DFT results

MgHf2S4 in C2/m, (110) surface, 10.2 Å film by r2SCAN meta-GGA => mean NN distance 2.476 angstrom, film thickness measured between the outermost atomic centers 9.448 angstrom, shortest interatomic distance 2.414 angstrom
Pd1 Ti2, film with its surfaces parallel to the (101) planes, around 12 angstroms thick, outermost titanium swapped out for hafnium by DFT (PBEsol) => mean NN distance 2.699 angstrom, thickness between the outermost atoms 10.77 angstrom, distance from a substituted site to the nearest host atom in the film 2.730 angstrom